Relaxed structures from a DFT study of CH3O adsorbed on Al-terminated Al3Ta(110) precovered with 10.8 O per nm²

They can include metastable forms and reference structures, such as a clean host or a free molecule. Learned potentials proposed many of the starting structures, and made any amorphous part.

A slab (Al66O15Ta18), relaxed in rev-vdW-DF2 with the first 48 atoms held:
99
Lattice="10.8783 0 0 -2.7196 12.8247 0 0 0 22.5" pbc="T T F"
Al 1.36 2.138 6
Al 4.079 2.138 6
Al 6.799 2.138 6
Al 9.518 2.138 6
Al -1.36 6.412 6
Al 1.36 6.412 6
Al 4.079 6.412 6
Al 6.799 6.412 6
Al -1.36 10.687 6
Al 1.36 10.687 6
Al 4.079 10.687 6
Al 6.799 10.687 6
Al 0 0 7.36
Ta 2.72 0 7.36
Al 5.439 0 7.36
Ta 8.159 0 7.36
Ta 0 4.275 7.36
Al 2.72 4.275 7.36
Ta 5.439 4.275 7.36
Al 8.159 4.275 7.36
Al 0 8.55 7.36
Ta 2.72 8.55 7.36
Al 5.439 8.55 7.36
Ta 8.159 8.55 7.36
Al 1.36 2.138 8.72
Al 4.079 2.138 8.72
Al 6.799 2.138 8.72
Al 9.518 2.138 8.72
Al -1.36 6.412 8.72
Al 1.36 6.412 8.72
Al 4.079 6.412 8.72
Al 6.799 6.412 8.72
Al -1.36 10.687 8.72
Al 1.36 10.687 8.72
Al 4.079 10.687 8.72
Al 6.799 10.687 8.72
Ta 0 0 10.079
Al 2.72 0 10.079
Ta 5.439 0 10.079
Al 8.159 0 10.079
Al 0 4.275 10.079
Ta 2.72 4.275 10.079
Al 5.439 4.275 10.079
Ta 8.159 4.275 10.079
Ta 0 8.55 10.079
Al 2.72 8.55 10.079
Ta 5.439 8.55 10.079
Al 8.159 8.55 10.079
Al 9.515 2.147 11.41
Al 1.356 6.422 11.41
Al 4.076 10.697 11.409
Al 1.342 2.136 11.496
Al 4.097 2.134 11.505
Al 6.799 2.129 11.467
Al 4.061 6.41 11.496
Al 6.817 6.409 11.505
Al 9.519 6.404 11.466
Al -1.342 10.683 11.504
Al 1.36 10.679 11.466
Al 6.781 10.685 11.495
Ta 2.773 0.018 12.772
Ta 8.133 0.068 12.814
Ta -0.026 4.344 12.814
Ta 5.493 4.293 12.772
Ta 2.694 8.619 12.814
Ta 8.213 8.568 12.772
Al 0 0.018 12.904
Al 5.439 0.002 12.859
Al 2.719 4.293 12.904
Al 8.158 4.276 12.86
Al -0.001 8.552 12.859
Al 5.44 8.566 12.906
Al 9.598 2.162 14.034
Al 1.44 6.438 14.034
Al 4.16 10.711 14.033
Al 1.509 2.127 14.237
Al 4.228 6.401 14.238
Al 6.949 10.677 14.235
Al 6.701 2.248 14.323
Al 9.42 6.524 14.322
Al 1.262 10.8 14.324
O 2.928 3.265 14.43
O 5.646 7.54 14.432
O 8.368 11.815 14.43
Al 4.031 1.862 14.624
Al 6.751 6.138 14.623
Al -1.408 10.412 14.625
O 2.604 0.781 14.746
O 8.179 1.382 14.666
O 5.323 5.055 14.745
O 0.02 5.657 14.665
O 8.043 9.331 14.746
O 2.739 9.932 14.665
O 0.08 2.868 14.854
O 2.799 7.142 14.855
O 5.519 11.418 14.852
O 5.479 1.937 15.496
O 8.198 6.21 15.494
O 0.04 10.486 15.496

A slab (Al66O15Ta18), relaxed in rev-vdW-DF2 with the first 48 atoms held:
99
Lattice="10.8783 0 0 -2.7196 12.8247 0 0 0 22.5" pbc="T T F"
Al 1.36 2.138 6
Al 4.079 2.138 6
Al 6.799 2.138 6
Al 9.518 2.138 6
Al -1.36 6.412 6
Al 1.36 6.412 6
Al 4.079 6.412 6
Al 6.799 6.412 6
Al -1.36 10.687 6
Al 1.36 10.687 6
Al 4.079 10.687 6
Al 6.799 10.687 6
Al 0 0 7.36
Ta 2.72 0 7.36
Al 5.439 0 7.36
Ta 8.159 0 7.36
Ta 0 4.275 7.36
Al 2.72 4.275 7.36
Ta 5.439 4.275 7.36
Al 8.159 4.275 7.36
Al 0 8.55 7.36
Ta 2.72 8.55 7.36
Al 5.439 8.55 7.36
Ta 8.159 8.55 7.36
Al 1.36 2.138 8.72
Al 4.079 2.138 8.72
Al 6.799 2.138 8.72
Al 9.518 2.138 8.72
Al -1.36 6.412 8.72
Al 1.36 6.412 8.72
Al 4.079 6.412 8.72
Al 6.799 6.412 8.72
Al -1.36 10.687 8.72
Al 1.36 10.687 8.72
Al 4.079 10.687 8.72
Al 6.799 10.687 8.72
Ta 0 0 10.079
Al 2.72 0 10.079
Ta 5.439 0 10.079
Al 8.159 0 10.079
Al 0 4.275 10.079
Ta 2.72 4.275 10.079
Al 5.439 4.275 10.079
Ta 8.159 4.275 10.079
Ta 0 8.55 10.079
Al 2.72 8.55 10.079
Ta 5.439 8.55 10.079
Al 8.159 8.55 10.079
Al 1.36 6.425 11.415
Al 4.067 10.696 11.411
Al 6.775 10.703 11.432
Al 1.364 2.142 11.525
Al 6.809 2.13 11.453
Al 9.533 2.146 11.491
Al 4.112 2.15 11.526
Al 4.069 6.401 11.479
Al 6.822 6.412 11.485
Al 9.516 6.415 11.49
Al -1.358 10.687 11.474
Al 1.354 10.67 11.463
Al 5.448 0.011 12.844
Ta 8.11 0.019 12.794
Ta 5.519 4.318 12.755
Al -0.005 8.559 12.839
Ta 2.703 8.608 12.807
Ta 8.185 8.592 12.766
Ta 0.07 12.82 12.752
Ta -0.005 4.343 12.858
Al 8.181 4.286 12.867
Al 5.433 8.614 12.85
Al 2.734 4.249 12.98
Al -2.679 12.788 13.034
Al 1.5 6.441 14.04
Al 4.111 10.67 14.046
Al 6.825 10.751 14.078
Al 6.744 2.155 14.196
Al 4.303 6.464 14.178
Al 9.711 2.258 14.28
O 5.783 7.559 14.328
Al -1.377 10.69 14.291
Al 1.276 10.806 14.327
Al 4.027 1.929 14.496
Al 9.417 6.773 14.483
O 0.047 0.969 14.55
O 8.254 1.383 14.618
Al 1.415 2.144 14.552
O 2.852 3.281 14.55
Al 6.81 6.093 14.595
O 2.652 0.804 14.686
O 5.33 5.088 14.726
O 0.02 5.945 14.738
O 8.088 9.669 14.676
O 2.708 9.902 14.709
O 0.134 3.4 14.754
O 2.874 7.21 14.79
O 5.434 11.423 14.87
O 5.488 1.999 15.358
O -0.059 10.564 15.377
O 8.18 6.284 15.572

A slab (Al66O15Ta18), relaxed in rev-vdW-DF2 with the first 48 atoms held:
99
Lattice="10.8783 0 0 -2.7196 12.8247 0 0 0 22.5" pbc="T T F"
Al 1.36 2.138 6
Al 4.079 2.138 6
Al 6.799 2.138 6
Al 9.518 2.138 6
Al -1.36 6.412 6
Al 1.36 6.412 6
Al 4.079 6.412 6
Al 6.799 6.412 6
Al -1.36 10.687 6
Al 1.36 10.687 6
Al 4.079 10.687 6
Al 6.799 10.687 6
Al 0 0 7.36
Ta 2.72 0 7.36
Al 5.439 0 7.36
Ta 8.159 0 7.36
Ta 0 4.275 7.36
Al 2.72 4.275 7.36
Ta 5.439 4.275 7.36
Al 8.159 4.275 7.36
Al 0 8.55 7.36
Ta 2.72 8.55 7.36
Al 5.439 8.55 7.36
Ta 8.159 8.55 7.36
Al 1.36 2.138 8.72
Al 4.079 2.138 8.72
Al 6.799 2.138 8.72
Al 9.518 2.138 8.72
Al -1.36 6.412 8.72
Al 1.36 6.412 8.72
Al 4.079 6.412 8.72
Al 6.799 6.412 8.72
Al -1.36 10.687 8.72
Al 1.36 10.687 8.72
Al 4.079 10.687 8.72
Al 6.799 10.687 8.72
Ta 0 0 10.079
Al 2.72 0 10.079
Ta 5.439 0 10.079
Al 8.159 0 10.079
Al 0 4.275 10.079
Ta 2.72 4.275 10.079
Al 5.439 4.275 10.079
Ta 8.159 4.275 10.079
Ta 0 8.55 10.079
Al 2.72 8.55 10.079
Ta 5.439 8.55 10.079
Al 8.159 8.55 10.079
Al 9.519 2.102 11.425
Al 1.369 6.422 11.384
Al 1.348 10.697 11.43
Al 4.083 10.709 11.402
Al 4.083 2.138 11.532
Al 6.792 2.116 11.465
Al 4.065 6.407 11.49
Al 6.816 6.413 11.505
Al 9.514 6.398 11.476
Al -1.348 10.696 11.525
Al 6.788 10.689 11.509
Al 1.312 2.142 11.554
Ta 2.761 0.05 12.782
Ta 8.116 0.058 12.818
Ta 5.435 4.28 12.751
Al 8.048 4.268 12.846
Ta -0.012 4.387 12.785
Al 0.025 8.562 12.847
Ta 2.705 8.613 12.761
Ta 8.235 8.578 12.783
Al 10.856 0.075 12.93
Al 5.449 8.538 12.904
Al 2.701 12.718 12.852
Al 2.704 4.213 12.981
O 9.316 3.656 13.971
Al 1.455 6.462 13.978
Al 4.021 10.633 14.071
Al 4.238 6.422 14.247
Al 1.407 10.623 14.184
Al 6.973 10.705 14.24
Al 6.586 2.205 14.293
Al -1.4 6.643 14.412
O 5.691 7.533 14.422
O -2.479 11.837 14.441
Al 9.574 1.964 14.495
Al 3.959 2.214 14.532
Al 1.384 1.899 14.619
O 2.515 3.304 14.622
O 0.046 5.658 14.636
Al 6.731 6.06 14.602
Al -1.352 10.446 14.575
O 2.796 0.787 14.667
O 8.003 1.247 14.666
O 8.085 9.365 14.747
O 5.256 5.07 14.826
O 2.8 7.236 14.78
O 5.46 11.3 14.812
O 0.149 10.484 15.372
O 5.358 1.983 15.472
O 8.195 6.191 15.451
O 0 1.91 15.598

A slab (Al66O15Ta18), relaxed in rev-vdW-DF2 with the first 48 atoms held:
99
Lattice="10.8783 0 0 -2.7196 12.8247 0 0 0 22.5" pbc="T T F"
Al 1.36 2.138 6
Al 4.079 2.138 6
Al 6.799 2.138 6
Al 9.518 2.138 6
Al -1.36 6.412 6
Al 1.36 6.412 6
Al 4.079 6.412 6
Al 6.799 6.412 6
Al -1.36 10.687 6
Al 1.36 10.687 6
Al 4.079 10.687 6
Al 6.799 10.687 6
Al 0 0 7.36
Ta 2.72 0 7.36
Al 5.439 0 7.36
Ta 8.159 0 7.36
Ta 0 4.275 7.36
Al 2.72 4.275 7.36
Ta 5.439 4.275 7.36
Al 8.159 4.275 7.36
Al 0 8.55 7.36
Ta 2.72 8.55 7.36
Al 5.439 8.55 7.36
Ta 8.159 8.55 7.36
Al 1.36 2.138 8.72
Al 4.079 2.138 8.72
Al 6.799 2.138 8.72
Al 9.518 2.138 8.72
Al -1.36 6.412 8.72
Al 1.36 6.412 8.72
Al 4.079 6.412 8.72
Al 6.799 6.412 8.72
Al -1.36 10.687 8.72
Al 1.36 10.687 8.72
Al 4.079 10.687 8.72
Al 6.799 10.687 8.72
Ta 0 0 10.079
Al 2.72 0 10.079
Ta 5.439 0 10.079
Al 8.159 0 10.079
Al 0 4.275 10.079
Ta 2.72 4.275 10.079
Al 5.439 4.275 10.079
Ta 8.159 4.275 10.079
Ta 0 8.55 10.079
Al 2.72 8.55 10.079
Ta 5.439 8.55 10.079
Al 8.159 8.55 10.079
Al 4.064 2.125 11.421
Al -1.345 6.431 11.433
Al 4.09 6.407 11.406
Al 6.808 6.402 11.43
Al -1.346 10.676 11.439
Al 1.366 2.14 11.505
Al 6.784 2.13 11.457
Al 1.341 6.421 11.474
Al 1.373 10.669 11.456
Al 4.074 10.672 11.533
Al 6.834 10.684 11.542
Al 9.485 2.169 11.55
Ta 5.407 4.22 12.838
Al 8.091 4.212 12.826
Ta 0.012 4.288 12.814
Ta 2.692 8.462 12.759
Ta 8.222 8.471 12.753
Ta 0.05 12.726 12.796
Ta 5.377 12.799 12.765
Al 2.694 4.29 12.858
Al 0.004 8.501 12.884
Al 5.447 8.602 12.94
Al -2.692 12.768 12.884
Al 2.736 12.815 12.854
O 9.161 5.024 14.031
Al 4.133 6.415 14.034
Al 4.013 2.023 14.054
Al 6.789 6.445 14.055
Al 1.198 2.085 14.241
Al -1.436 10.633 14.175
Al 6.887 2.09 14.287
Al 1.492 10.463 14.295
O 10.639 0.95 14.399
Al 1.331 6.324 14.395
O 5.426 9.555 14.534
Al 6.745 10.79 14.504
Al 4.172 10.858 14.523
Al -1.311 6.662 14.582
O 2.768 7.323 14.648
O 0.07 11.435 14.58
Al 9.596 2.388 14.698
O 5.374 2.894 14.677
O 5.503 12.077 14.719
O 0.16 3.408 14.836
O 8.028 7.466 14.757
O 2.636 1.412 14.895
O 5.466 5.676 14.874
O 8.198 10.584 15.358
O 2.748 10.729 15.435
O 8.102 2.333 15.48
O 0.101 6.721 15.527

A slab (Al66CH3O16Ta18), relaxed in rev-vdW-DF2 with the first 48 atoms held:
104
Lattice="10.8783 0 0 -2.7196 12.8247 0 0 0 25" pbc="T T F"
Al 1.36 2.138 6
Al 4.079 2.138 6
Al 6.799 2.138 6
Al 9.518 2.138 6
Al -1.36 6.412 6
Al 1.36 6.412 6
Al 4.079 6.412 6
Al 6.799 6.412 6
Al -1.36 10.687 6
Al 1.36 10.687 6
Al 4.079 10.687 6
Al 6.799 10.687 6
Al 0 0 7.36
Ta 2.72 0 7.36
Al 5.439 0 7.36
Ta 8.159 0 7.36
Ta 0 4.275 7.36
Al 2.72 4.275 7.36
Ta 5.439 4.275 7.36
Al 8.159 4.275 7.36
Al 0 8.55 7.36
Ta 2.72 8.55 7.36
Al 5.439 8.55 7.36
Ta 8.159 8.55 7.36
Al 1.36 2.138 8.72
Al 4.079 2.138 8.72
Al 6.799 2.138 8.72
Al 9.518 2.138 8.72
Al -1.36 6.412 8.72
Al 1.36 6.412 8.72
Al 4.079 6.412 8.72
Al 6.799 6.412 8.72
Al -1.36 10.687 8.72
Al 1.36 10.687 8.72
Al 4.079 10.687 8.72
Al 6.799 10.687 8.72
Ta 0 0 10.079
Al 2.72 0 10.079
Ta 5.439 0 10.079
Al 8.159 0 10.079
Al 0 4.275 10.079
Ta 2.72 4.275 10.079
Al 5.439 4.275 10.079
Ta 8.159 4.275 10.079
Ta 0 8.55 10.079
Al 2.72 8.55 10.079
Ta 5.439 8.55 10.079
Al 8.159 8.55 10.079
Al 9.521 2.133 11.409
Al 1.359 2.165 11.412
Al 4.071 6.415 11.422
Al 1.384 10.639 11.412
Al 4.091 10.686 11.434
Al 6.817 10.695 11.433
Al 4.07 2.126 11.498
Al 6.831 2.163 11.523
Al 1.361 6.411 11.455
Al 6.81 6.423 11.496
Al -1.35 10.711 11.548
Al -1.331 6.4 11.597
Ta 5.414 4.309 12.641
Ta 8.172 8.545 12.702
Ta 2.703 0.005 12.752
Ta 0.065 4.165 12.8
Ta 2.743 8.523 12.848
Al 5.464 8.466 12.79
Al 0.009 8.612 12.788
Al 2.778 4.196 12.882
Ta 5.477 12.807 12.857
Al 8.121 4.501 13.091
Al 5.438 0.287 13.227
Al 8.184 12.547 13.42
O 1.346 12.02 13.94
Al 9.524 2.081 13.992
Al 3.976 10.809 14.026
Al 4.334 6.373 14.121
Al 6.726 10.452 14.11
O 1.44 0.677 14.156
Al 1.245 6.344 14.164
O 5.264 1.434 14.619
Al 1.581 2.434 14.591
Al 6.744 2.431 14.597
Al 9.231 6.759 14.649
O 2.78 7.058 14.592
Al 1.19 10.328 14.588
O -0.063 3.042 14.707
O 8.134 1.422 14.801
O 2.824 9.785 14.829
O 8.21 11.207 14.762
O 5.422 11.357 14.816
O 8.117 5.412 14.881
Al -1.497 9.877 14.896
Al 4.371 2.984 15.02
O 8.448 8.346 14.959
Al 6.392 5.094 15.099
O -0.076 6.434 15.247
O 2.82 2.776 15.713
O 5.362 6.47 15.674
O -0.06 10.2 15.743
O 5.969 3.534 15.878
H 4.455 8.067 16.645
H 6.258 8.044 16.709
C 5.345 7.434 16.759
H 5.3 6.898 17.716

A slab (Al66CH3O16Ta18), relaxed in rev-vdW-DF2 with the first 48 atoms held:
104
Lattice="10.8783 0 0 -2.7196 12.8247 0 0 0 25" pbc="T T F"
Al 1.36 2.138 6
Al 4.079 2.138 6
Al 6.799 2.138 6
Al 9.518 2.138 6
Al -1.36 6.412 6
Al 1.36 6.412 6
Al 4.079 6.412 6
Al 6.799 6.412 6
Al -1.36 10.687 6
Al 1.36 10.687 6
Al 4.079 10.687 6
Al 6.799 10.687 6
Al 0 0 7.36
Ta 2.72 0 7.36
Al 5.439 0 7.36
Ta 8.159 0 7.36
Ta 0 4.275 7.36
Al 2.72 4.275 7.36
Ta 5.439 4.275 7.36
Al 8.159 4.275 7.36
Al 0 8.55 7.36
Ta 2.72 8.55 7.36
Al 5.439 8.55 7.36
Ta 8.159 8.55 7.36
Al 1.36 2.138 8.72
Al 4.079 2.138 8.72
Al 6.799 2.138 8.72
Al 9.518 2.138 8.72
Al -1.36 6.412 8.72
Al 1.36 6.412 8.72
Al 4.079 6.412 8.72
Al 6.799 6.412 8.72
Al -1.36 10.687 8.72
Al 1.36 10.687 8.72
Al 4.079 10.687 8.72
Al 6.799 10.687 8.72
Ta 0 0 10.079
Al 2.72 0 10.079
Ta 5.439 0 10.079
Al 8.159 0 10.079
Al 0 4.275 10.079
Ta 2.72 4.275 10.079
Al 5.439 4.275 10.079
Ta 8.159 4.275 10.079
Ta 0 8.55 10.079
Al 2.72 8.55 10.079
Ta 5.439 8.55 10.079
Al 8.159 8.55 10.079
Al 9.519 2.148 11.404
Al 1.355 6.397 11.434
Al 4.07 6.407 11.447
Al 9.505 6.355 11.432
Al 4.092 10.702 11.431
Al 6.816 10.716 11.39
Al 4.071 2.12 11.492
Al 6.806 2.13 11.522
Al 6.805 6.431 11.519
Al -1.337 10.672 11.548
Al 1.371 10.724 11.513
Al 1.345 2.124 11.569
Ta 5.456 4.335 12.652
Ta 8.179 8.548 12.71
Al 8.124 12.714 12.751
Ta -0.065 12.819 12.787
Ta 5.479 12.797 12.843
Al 2.805 4.154 12.867
Ta -0.007 4.28 12.86
Al 8.129 4.295 12.862
Al 0.044 8.531 12.891
Ta 2.738 8.539 12.877
Al 5.432 8.56 12.854
Al 5.334 0.228 13.226
Al 9.601 2.068 13.991
Al 3.967 10.853 14.028
Al 1.454 6.276 14.051
O -1.316 7.969 14.074
O 6.767 9.114 14.061
Al 4.353 6.333 14.181
Al 1.256 10.623 14.332
Al 6.984 10.856 14.542
O 5.26 1.426 14.606
Al 6.773 2.404 14.561
Al 9.355 6.23 14.557
O 8.17 1.391 14.721
Al 1.702 2.154 14.717
O 2.832 7.07 14.708
O 2.784 9.809 14.747
O 1.999 0.381 14.795
O 0.087 2.77 14.778
O 0.066 5.568 14.804
O 5.39 11.507 14.761
Al 4.447 3.044 15.007
Al 6.548 5.141 15.202
Al -1.147 11.614 15.448
O 8.076 5.825 15.592
O 2.879 2.951 15.671
O 5.314 6.391 15.727
O 0.197 10.623 15.687
O 6.059 3.518 15.844
O 8.132 11.191 15.761
H 4.48 8.034 16.684
C 5.336 7.357 16.807
H 6.283 7.913 16.77
H 5.253 6.825 17.763

A slab (Al66CH3O16Ta18), relaxed in rev-vdW-DF2 with the first 48 atoms held:
104
Lattice="10.8783 0 0 -2.7196 12.8247 0 0 0 25" pbc="T T F"
Al 1.36 2.138 6
Al 4.079 2.138 6
Al 6.799 2.138 6
Al 9.518 2.138 6
Al -1.36 6.412 6
Al 1.36 6.412 6
Al 4.079 6.412 6
Al 6.799 6.412 6
Al -1.36 10.687 6
Al 1.36 10.687 6
Al 4.079 10.687 6
Al 6.799 10.687 6
Al 0 0 7.36
Ta 2.72 0 7.36
Al 5.439 0 7.36
Ta 8.159 0 7.36
Ta 0 4.275 7.36
Al 2.72 4.275 7.36
Ta 5.439 4.275 7.36
Al 8.159 4.275 7.36
Al 0 8.55 7.36
Ta 2.72 8.55 7.36
Al 5.439 8.55 7.36
Ta 8.159 8.55 7.36
Al 1.36 2.138 8.72
Al 4.079 2.138 8.72
Al 6.799 2.138 8.72
Al 9.518 2.138 8.72
Al -1.36 6.412 8.72
Al 1.36 6.412 8.72
Al 4.079 6.412 8.72
Al 6.799 6.412 8.72
Al -1.36 10.687 8.72
Al 1.36 10.687 8.72
Al 4.079 10.687 8.72
Al 6.799 10.687 8.72
Ta 0 0 10.079
Al 2.72 0 10.079
Ta 5.439 0 10.079
Al 8.159 0 10.079
Al 0 4.275 10.079
Ta 2.72 4.275 10.079
Al 5.439 4.275 10.079
Ta 8.159 4.275 10.079
Ta 0 8.55 10.079
Al 2.72 8.55 10.079
Ta 5.439 8.55 10.079
Al 8.159 8.55 10.079
Al 9.523 2.129 11.425
Al 1.354 2.173 11.435
Al 1.348 6.396 11.419
Al 4.041 6.395 11.427
Al 6.809 6.405 11.448
Al 1.36 10.642 11.414
Al 4.077 10.688 11.449
Al 6.816 10.688 11.432
Al 4.058 2.145 11.497
Al 6.817 2.163 11.489
Al -1.353 6.42 11.547
Al -1.35 10.688 11.542
Ta 5.42 4.351 12.662
Ta 8.14 8.502 12.747
Ta 0.013 4.244 12.838
Al 5.314 8.431 12.756
Al -0.022 8.585 12.759
Ta -0.009 12.82 12.751
Al 2.759 4.188 12.866
Al 8.11 4.33 12.89
Ta 2.657 8.51 12.864
Ta 5.477 12.807 12.876
Al 5.423 0.364 13.215
Al 8.198 12.507 13.37
Al 9.556 2.063 14.014
O 6.507 8.881 14.045
Al 3.891 10.878 14.038
O 1.379 12.062 13.971
Al 1.129 6.357 14.075
O 1.429 0.636 14.164
Al 4.226 6.315 14.185
Al 6.621 10.63 14.269
Al 9.342 6.433 14.537
Al 1.174 10.356 14.548
O 5.275 1.492 14.618
Al 1.559 2.401 14.595
Al 6.752 2.494 14.634
O 2.661 7.022 14.624
O 8.116 1.435 14.761
O -0.071 3.001 14.79
O 8.851 8.166 14.812
O 2.795 9.769 14.811
O 8.225 11.115 14.78
Al 4.372 3.034 15.021
Al -1.459 9.826 14.957
O 5.266 11.425 14.953
Al 6.48 5.173 15.174
O 8.149 5.534 15.403
O 2.815 2.786 15.685
O 5.269 6.454 15.693
O -0.024 10.217 15.758
O 5.954 3.587 15.879
H 4.423 8.114 16.616
C 5.251 7.412 16.782
H 6.208 7.95 16.797
H 5.102 6.876 17.728

A slab (Al66CH3O16Ta18), relaxed in rev-vdW-DF2 with the first 48 atoms held:
104
Lattice="10.8783 0 0 -2.7196 12.8247 0 0 0 25" pbc="T T F"
Al 1.36 2.138 6
Al 4.079 2.138 6
Al 6.799 2.138 6
Al 9.518 2.138 6
Al -1.36 6.412 6
Al 1.36 6.412 6
Al 4.079 6.412 6
Al 6.799 6.412 6
Al -1.36 10.687 6
Al 1.36 10.687 6
Al 4.079 10.687 6
Al 6.799 10.687 6
Al 0 0 7.36
Ta 2.72 0 7.36
Al 5.439 0 7.36
Ta 8.159 0 7.36
Ta 0 4.275 7.36
Al 2.72 4.275 7.36
Ta 5.439 4.275 7.36
Al 8.159 4.275 7.36
Al 0 8.55 7.36
Ta 2.72 8.55 7.36
Al 5.439 8.55 7.36
Ta 8.159 8.55 7.36
Al 1.36 2.138 8.72
Al 4.079 2.138 8.72
Al 6.799 2.138 8.72
Al 9.518 2.138 8.72
Al -1.36 6.412 8.72
Al 1.36 6.412 8.72
Al 4.079 6.412 8.72
Al 6.799 6.412 8.72
Al -1.36 10.687 8.72
Al 1.36 10.687 8.72
Al 4.079 10.687 8.72
Al 6.799 10.687 8.72
Ta 0 0 10.079
Al 2.72 0 10.079
Ta 5.439 0 10.079
Al 8.159 0 10.079
Al 0 4.275 10.079
Ta 2.72 4.275 10.079
Al 5.439 4.275 10.079
Ta 8.159 4.275 10.079
Ta 0 8.55 10.079
Al 2.72 8.55 10.079
Ta 5.439 8.55 10.079
Al 8.159 8.55 10.079
Al 9.519 2.148 11.404
Al 1.354 6.397 11.433
Al 4.07 6.407 11.447
Al 9.505 6.355 11.433
Al 4.092 10.702 11.431
Al 6.816 10.716 11.391
Al 4.071 2.12 11.493
Al 6.805 2.131 11.522
Al 6.805 6.431 11.519
Al -1.337 10.672 11.548
Al 1.371 10.723 11.513
Al 1.345 2.124 11.57
Ta 5.455 4.336 12.653
Ta 8.179 8.548 12.71
Al 8.124 12.715 12.752
Ta -0.065 12.818 12.787
Ta 5.479 12.798 12.843
Al 2.806 4.154 12.868
Ta -0.007 4.28 12.86
Al 8.129 4.295 12.862
Al 0.044 8.531 12.891
Ta 2.738 8.539 12.876
Al 5.432 8.56 12.854
Al 5.335 0.226 13.224
Al 9.6 2.069 13.991
Al 3.967 10.853 14.029
Al 1.455 6.275 14.051
O -1.315 7.97 14.074
O 6.768 9.115 14.062
Al 4.354 6.333 14.184
Al 1.256 10.623 14.331
Al 6.984 10.857 14.543
O 5.259 1.424 14.604
Al 6.771 2.402 14.557
Al 9.356 6.231 14.558
O 8.17 1.39 14.721
Al 1.702 2.151 14.713
O 2.832 7.069 14.709
O 2.784 9.808 14.748
O 2.002 0.379 14.796
O 0.088 2.771 14.775
O 0.066 5.569 14.805
O 5.39 11.507 14.762
Al 4.447 3.042 15.007
Al 6.549 5.139 15.202
Al -1.147 11.612 15.448
O 8.076 5.826 15.591
O 2.877 2.953 15.666
O 5.313 6.387 15.731
O 0.195 10.62 15.685
O 6.059 3.515 15.843
O 8.131 11.192 15.762
H 4.474 8.022 16.698
C 5.341 7.358 16.808
H 6.279 7.926 16.753
H 5.281 6.827 17.766

A slab (Al66O15Ta18), relaxed in rev-vdW-DF2 with the first 48 atoms held:
99
Lattice="10.8783 0 0 -2.7196 12.8247 0 0 0 25" pbc="T T F"
Al 1.36 2.138 6
Al 4.079 2.138 6
Al 6.799 2.138 6
Al 9.518 2.138 6
Al -1.36 6.412 6
Al 1.36 6.412 6
Al 4.079 6.412 6
Al 6.799 6.412 6
Al -1.36 10.687 6
Al 1.36 10.687 6
Al 4.079 10.687 6
Al 6.799 10.687 6
Al 0 0 7.36
Ta 2.72 0 7.36
Al 5.439 0 7.36
Ta 8.159 0 7.36
Ta 0 4.275 7.36
Al 2.72 4.275 7.36
Ta 5.439 4.275 7.36
Al 8.159 4.275 7.36
Al 0 8.55 7.36
Ta 2.72 8.55 7.36
Al 5.439 8.55 7.36
Ta 8.159 8.55 7.36
Al 1.36 2.138 8.72
Al 4.079 2.138 8.72
Al 6.799 2.138 8.72
Al 9.518 2.138 8.72
Al -1.36 6.412 8.72
Al 1.36 6.412 8.72
Al 4.079 6.412 8.72
Al 6.799 6.412 8.72
Al -1.36 10.687 8.72
Al 1.36 10.687 8.72
Al 4.079 10.687 8.72
Al 6.799 10.687 8.72
Ta 0 0 10.079
Al 2.72 0 10.079
Ta 5.439 0 10.079
Al 8.159 0 10.079
Al 0 4.275 10.079
Ta 2.72 4.275 10.079
Al 5.439 4.275 10.079
Ta 8.159 4.275 10.079
Ta 0 8.55 10.079
Al 2.72 8.55 10.079
Ta 5.439 8.55 10.079
Al 8.159 8.55 10.079
Al 9.52 2.134 11.413
Al 1.352 2.166 11.413
Al 4.068 6.405 11.393
Al 1.388 10.639 11.409
Al 4.097 10.681 11.433
Al 6.816 10.7 11.437
Al 4.065 2.119 11.492
Al 6.824 2.157 11.509
Al 1.359 6.407 11.464
Al 6.811 6.422 11.506
Al -1.345 10.714 11.542
Al -1.334 6.406 11.599
Ta 5.398 4.28 12.657
Ta 8.184 8.564 12.69
Ta 2.709 0.001 12.75
Ta 0.052 4.172 12.81
Ta 2.755 8.524 12.85
Al 5.489 8.451 12.816
Al 0.017 8.62 12.794
Al 2.759 4.18 12.867
Ta 5.469 12.813 12.857
Al 8.125 4.473 13.054
Al 5.435 0.301 13.237
Al 8.183 12.543 13.411
Al 9.517 2.084 14.001
Al 4.311 6.383 14.007
Al 3.977 10.827 14.021
O 1.349 12.026 13.952
O 1.435 0.68 14.142
Al 6.736 10.443 14.132
Al 1.276 6.343 14.173
O 5.268 1.436 14.646
Al 1.57 2.431 14.596
Al 6.743 2.432 14.641
Al 9.209 6.766 14.62
Al 1.193 10.332 14.593
O -0.071 3.041 14.717
O 2.808 7.035 14.653
O 8.136 1.43 14.829
O 2.829 9.78 14.797
O 8.218 11.213 14.764
O 5.429 11.368 14.802
O 8.069 5.443 14.871
Al -1.489 9.882 14.911
Al 4.357 2.975 15.032
Al 6.369 5.067 15.048
O 8.461 8.357 14.966
O -0.1 6.363 15.185
O 2.808 2.765 15.72
O -0.049 10.201 15.754
O 5.946 3.557 15.909
